Simulation summary

single cobalt adatom on the (100) surface of copper with quarter-monolayer carbon coverage / transition-state theory on RPBE with r²SCAN+rVV10's prefactor (remark: not checked against measurements; the added element's arrangement is assumed) / surface-diffusion hop rate per path, lowest-barrier direction, 25 °C: 11000 s⁻¹ / surface-diffusion hop rate per path, lowest-barrier direction, 100 °C: 600000 s⁻¹ / surface-diffusion hop rate per path, lowest-barrier direction, 250 °C: 5.5e+07 s⁻¹ / surface-diffusion hop rate per path, lowest-barrier direction, 400 °C: 6.8e+08 s⁻¹
lone Fe adatom on the bare (001) facet of tetragonal W2N (isotypic with β-Mo2N) / transition-state theory on rev-vdW-DF2 (remark: the same calculation in r2SCAN+rVV10 missed its lab check on barriers; the adatom is metastable, as it's lower once it enters or rearranges the surface; the surface is metastable, as it has a lower form) / surface-diffusion hop rate per path, lowest-barrier direction, 25 °C: 0.00014 s⁻¹ / surface-diffusion hop rate per path, lowest-barrier direction, 100 °C: 0.29 s⁻¹ / surface-diffusion hop rate per path, lowest-barrier direction, 250 °C: 1700 s⁻¹ / surface-diffusion hop rate per path, lowest-barrier direction, 400 °C: 210000 s⁻¹
a single Y adatom on Al(111) / transition-state theory on RPBE with r²SCAN+rVV10's prefactor (remark: the same calculation in r2SCAN+rVV10 missed its lab check on barriers; only a scale, as the barrier is under 3 kT) / surface-diffusion hop rate per path, lowest-barrier direction, 250 °C: 1e+11 s⁻¹ / surface-diffusion hop rate per path, lowest-barrier direction, 400 °C: 1.9e+11 s⁻¹
single Ru adatom on Ru(0001) with 25% of the surface-layer atoms replaced by Sb / transition-state theory on RPBE with PBEsol's prefactor (remark: not checked against measurements; functionals disagree on its spin; the added element's arrangement is assumed) / surface-diffusion hop rate per path, lowest-barrier direction, 25 °C: 260 s⁻¹ / surface-diffusion hop rate per path, lowest-barrier direction, 100 °C: 26000 s⁻¹
Zn_1 on clean TiC(100) / transition-state theory on rev-vdW-DF2 (remark: the same calculation in r2SCAN+rVV10 missed its lab check on barriers; the prefactor is assumed, and may be tenfold off) / surface-diffusion hop rate per path, lowest-barrier direction, 25 °C: 1.9e+11 s⁻¹
individual palladium adatom on the surface of monolayer 1T-SnS2 / transition-state theory on rev-vdW-DF2 with r²SCAN+rVV10's prefactor (remark: the same calculation in r2SCAN+rVV10 missed its lab check on barriers) / surface-diffusion hop rate per path, lowest-barrier direction, 25 °C: 0.0035 s⁻¹ / surface-diffusion hop rate per path, lowest-barrier direction, 100 °C: 4.3 s⁻¹ / surface-diffusion hop rate per path, lowest-barrier direction, 250 °C: 14000 s⁻¹ / surface-diffusion hop rate per path, lowest-barrier direction, 400 °C: 1.3e+06 s⁻¹
Ta/Mo(110) (single adatom, 3% biaxial tensile strain) / transition-state theory on r²SCAN+rVV10 (remark: not checked against measurements) / surface-diffusion hop rate per path, lowest-barrier direction, 25 °C: 240 s⁻¹ / surface-diffusion hop rate per path, lowest-barrier direction, 100 °C: 22000 s⁻¹ / surface-diffusion hop rate per path, lowest-barrier direction, 250 °C: 3.8e+06 s⁻¹ / surface-diffusion hop rate per path, lowest-barrier direction, 400 °C: 6.5e+07 s⁻¹
Ti/Rh(111) (single adatom, 3% biaxial tensile strain) / transition-state theory on PBEsol (remark: not checked against measurements) / surface-diffusion hop rate per path, lowest-barrier direction, 25 °C: 1.6e+07 s⁻¹ / surface-diffusion hop rate per path, lowest-barrier direction, 100 °C: 1.8e+08 s⁻¹ / surface-diffusion hop rate per path, lowest-barrier direction, 250 °C: 2.9e+09 s⁻¹ / surface-diffusion hop rate per path, lowest-barrier direction, 400 °C: 1.4e+10 s⁻¹
Ag_1 on clean GaAs(110) / transition-state theory on rev-vdW-DF2 with r²SCAN+rVV10's prefactor (remark: the same calculation in r2SCAN+rVV10 missed its lab check on barriers; the prefactor is assumed, and may be tenfold off) / surface-diffusion hop rate per path, lowest-barrier direction, 25 °C: 2.7e+09 s⁻¹ / surface-diffusion hop rate per path, lowest-barrier direction, 100 °C: 9.4e+09 s⁻¹ / surface-diffusion hop rate per path, lowest-barrier direction, 250 °C: 3.9e+10 s⁻¹
W adatom on V(110) / transition-state theory on r²SCAN+rVV10 with PBEsol's prefactor (remark: this method missed its lab check on barriers; the slab's magnetism may be an artefact) / surface-diffusion hop rate per path, lowest-barrier direction, 25 °C: 280000 s⁻¹ / surface-diffusion hop rate per path, lowest-barrier direction, 100 °C: 6.4e+06 s⁻¹ / surface-diffusion hop rate per path, lowest-barrier direction, 250 °C: 2.3e+08 s⁻¹ / surface-diffusion hop rate per path, lowest-barrier direction, 400 °C: 1.6e+09 s⁻¹
Sb_1 on clean MgO(100) / transition-state theory on rev-vdW-DF2 (remark: the same calculation in r2SCAN+rVV10 missed its lab check on barriers; the search for paths was incomplete; a saddle lies slightly off the traced path; assumes that the spin changes freely along the path; the prefactor is assumed, and may be tenfold off) / surface-diffusion hop rate per path, lowest-barrier direction, 25 °C: 1.5e+06 s⁻¹ / surface-diffusion hop rate per path, lowest-barrier direction, 100 °C: 3.9e+07 s⁻¹ / surface-diffusion hop rate per path, lowest-barrier direction, 250 °C: 1.8e+09 s⁻¹ / surface-diffusion hop rate per path, lowest-barrier direction, 400 °C: 1.6e+10 s⁻¹
Al adatom on Ir(100) / transition-state theory on PBEsol with r²SCAN+rVV10's prefactor (remark: the same calculation in r2SCAN+rVV10 missed its lab check on barriers) / surface-diffusion hop rate per path, lowest-barrier direction, 25 °C: 5.8e-07 s⁻¹ / surface-diffusion hop rate per path, lowest-barrier direction, 100 °C: 0.0041 s⁻¹ / surface-diffusion hop rate per path, lowest-barrier direction, 250 °C: 100 s⁻¹ / surface-diffusion hop rate per path, lowest-barrier direction, 400 °C: 28000 s⁻¹
a single W adatom on Ti(0001) / transition-state theory on r²SCAN+rVV10 with PBEsol's prefactor (remark: this method missed its lab check on barriers; functionals disagree on its spin) / surface-diffusion hop rate per path, lowest-barrier direction, 25 °C: 4.2e+10 s⁻¹
a single Mn adatom on Nb(110) / transition-state theory on PBEsol with r²SCAN+rVV10's prefactor (remark: the same calculation in r2SCAN+rVV10 missed its lab check on barriers) / surface-diffusion hop rate per path, lowest-barrier direction, 25 °C: 4.6e+07 s⁻¹ / surface-diffusion hop rate per path, lowest-barrier direction, 100 °C: 4e+08 s⁻¹ / surface-diffusion hop rate per path, lowest-barrier direction, 250 °C: 4.7e+09 s⁻¹ / surface-diffusion hop rate per path, lowest-barrier direction, 400 °C: 1.8e+10 s⁻¹
F adatom on Pd(100) / transition-state theory on r²SCAN+rVV10 with PBEsol's prefactor (remark: this method missed its lab check on barriers; the slab's magnetism may be an artefact; only a scale, as the barrier is under 3 kT) / surface-diffusion hop rate per path, lowest-barrier direction, 25 °C: 1.5e+12 s⁻¹ / surface-diffusion hop rate per path, lowest-barrier direction, 100 °C: 1.9e+12 s⁻¹ / surface-diffusion hop rate per path, lowest-barrier direction, 250 °C: 2.6e+12 s⁻¹ / surface-diffusion hop rate per path, lowest-barrier direction, 400 °C: 3.1e+12 s⁻¹
B adatom on W(110) / transition-state theory on PBEsol with r²SCAN+rVV10's prefactor (remark: the same calculation in r2SCAN+rVV10 missed its lab check on barriers) / surface-diffusion hop rate per path, lowest-barrier direction, 25 °C: 7.1e-08 s⁻¹ / surface-diffusion hop rate per path, lowest-barrier direction, 100 °C: 0.00076 s⁻¹ / surface-diffusion hop rate per path, lowest-barrier direction, 250 °C: 30 s⁻¹ / surface-diffusion hop rate per path, lowest-barrier direction, 400 °C: 11000 s⁻¹
single Co adatom on Co(0001) with 1/4 ML of adsorbed N / transition-state theory on RPBE (remark: not checked against measurements; the added element's arrangement is assumed; the prefactor is assumed, and may be tenfold off) / surface-diffusion hop rate per path, lowest-barrier direction, 25 °C: 37 s⁻¹ / surface-diffusion hop rate per path, lowest-barrier direction, 100 °C: 8400 s⁻¹ / surface-diffusion hop rate per path, lowest-barrier direction, 250 °C: 4.4e+06 s⁻¹ / surface-diffusion hop rate per path, lowest-barrier direction, 400 °C: 1.5e+08 s⁻¹
isolated Ti adatom on θ-TaN (0001) whose next N sites are all taken by NH / transition-state theory on RPBE with rev-vdW-DF2's prefactor (remark: the same calculation in r2SCAN+rVV10 missed its lab check on barriers; it has partly or wholly broken a bond of the surface; an idealized termination) / surface-diffusion hop rate per path, lowest-barrier direction, 25 °C: 2.2e-14 s⁻¹ / surface-diffusion hop rate per path, lowest-barrier direction, 100 °C: 4.9e-09 s⁻¹ / surface-diffusion hop rate per path, lowest-barrier direction, 250 °C: 0.0062 s⁻¹ / surface-diffusion hop rate per path, lowest-barrier direction, 400 °C: 15 s⁻¹
a single Ir adatom on monolayer MoS2 under 1.5% of biaxial tension / transition-state theory on PBEsol with r²SCAN+rVV10's prefactor (remark: the same calculation in r2SCAN+rVV10 missed its lab check on barriers) / surface-diffusion hop rate per path, lowest-barrier direction, 25 °C: 5.8e-05 s⁻¹ / surface-diffusion hop rate per path, lowest-barrier direction, 100 °C: 0.14 s⁻¹ / surface-diffusion hop rate per path, lowest-barrier direction, 250 °C: 950 s⁻¹ / surface-diffusion hop rate per path, lowest-barrier direction, 400 °C: 130000 s⁻¹
one Ag atom adsorbed on clean p(2×2)-reconstructed Si(100) with asymmetric dimers / transition-state theory on PBEsol with r²SCAN+rVV10's prefactor (remark: the same calculation in r2SCAN+rVV10 missed its lab check on barriers; the search for paths was incomplete) / surface-diffusion hop rate per path, lowest-barrier direction, 25 °C: 450000 s⁻¹ / surface-diffusion hop rate per path, lowest-barrier direction, 100 °C: 1.2e+07 s⁻¹ / surface-diffusion hop rate per path, lowest-barrier direction, 250 °C: 5e+08 s⁻¹ / surface-diffusion hop rate per path, lowest-barrier direction, 400 °C: 4e+09 s⁻¹
single tungsten adatom on the (111) surface of platinum with quarter-monolayer sulfur coverage / transition-state theory on RPBE (remark: not checked against measurements; it has partly or wholly broken a bond of the surface; the added element's arrangement is assumed; the prefactor is assumed, and may be tenfold off) / surface-diffusion hop rate per path, lowest-barrier direction, 25 °C: 7.0 s⁻¹ / surface-diffusion hop rate per path, lowest-barrier direction, 100 °C: 2200 s⁻¹ / surface-diffusion hop rate per path, lowest-barrier direction, 250 °C: 1.7e+06 s⁻¹ / surface-diffusion hop rate per path, lowest-barrier direction, 400 °C: 7.1e+07 s⁻¹
Re adatom on Hf(0001) / transition-state theory on PBEsol (remark: the same calculation in r2SCAN+rVV10 missed its lab check on barriers) / surface-diffusion hop rate per path, lowest-barrier direction, 25 °C: 3e+06 s⁻¹ / surface-diffusion hop rate per path, lowest-barrier direction, 100 °C: 4.7e+07 s⁻¹ / surface-diffusion hop rate per path, lowest-barrier direction, 250 °C: 1.1e+09 s⁻¹ / surface-diffusion hop rate per path, lowest-barrier direction, 400 °C: 6e+09 s⁻¹
individual germanium adatom on the surface of monolayer 1T-HfS2 / transition-state theory on HSE06//r²SCAN+rVV10 with r²SCAN+rVV10's prefactor (remark: the same calculation in r2SCAN+rVV10 missed its lab check on barriers; the program warned about an electronic state; may depend on the cell and k-mesh) / surface-diffusion hop rate per path, lowest-barrier direction, 25 °C: 34000 s⁻¹ / surface-diffusion hop rate per path, lowest-barrier direction, 100 °C: 1.4e+06 s⁻¹ / surface-diffusion hop rate per path, lowest-barrier direction, 250 °C: 1e+08 s⁻¹ / surface-diffusion hop rate per path, lowest-barrier direction, 400 °C: 1.1e+09 s⁻¹
adsorbed Mg monomer on Ge(100)-(2×1) with one H at each end of every surface dimer / transition-state theory on r²SCAN+rVV10 (remark: this method missed its lab check on barriers) / surface-diffusion hop rate per path, lowest-barrier direction, 25 °C: 3e+09 s⁻¹ / surface-diffusion hop rate per path, lowest-barrier direction, 100 °C: 1.3e+10 s⁻¹ / surface-diffusion hop rate per path, lowest-barrier direction, 250 °C: 6.6e+10 s⁻¹ / surface-diffusion hop rate per path, lowest-barrier direction, 400 °C: 1.6e+11 s⁻¹